DFT results

Ca3Zn3Ga (C2/m) was studied in r²SCAN, where its average QTAIM charge of Ca equals 1.32 e, its average QTAIM charge of Zn equals -1.03 e and its average QTAIM charge of Ga equals -0.87 e.
TiCr4La4BaO15 (C2/c) was studied in r²SCAN+U, where its energy above hull (E_hull) equals 12 meV atom⁻¹ and its mass per unit volume equals 6.61 g/cm³.